Calculated properties

hybrid DFT (HSE06) predicts that cubic CdTlF3 has a calculated smallest valence-to-conduction band separation at the same k-point of 5.51 eV and a calculated energy gap including spin-orbit interaction of 5.27 eV.
DFT (r2SCAN) gives tetragonal FeLaGe3 [I4mm, No. 107] a K_0 of 85 GPa.
hybrid DFT (HSE06) predicts that rhombohedral CuErO2 [R-3m, No. 166] has a density of 7.32 g/cm³ and a formation energy with respect to competing phases of -10 meV per atom.
DFT-PBEsol gives hexagonal Be2Hf [P6/mmm, No. 191] (wavelength: 555, thickness: 200) a smallest principal plasma frequency ħω_p of 4.76 eV, a principal plasma energy ratio ħω_p,mid/ħω_p,max of 0.80, a 555 nm reflectivity of 50 %, a plasmonic figure of merit −ε′/ε″ at 555 nm of 0.41, a L* of 76 and an a* value of 4.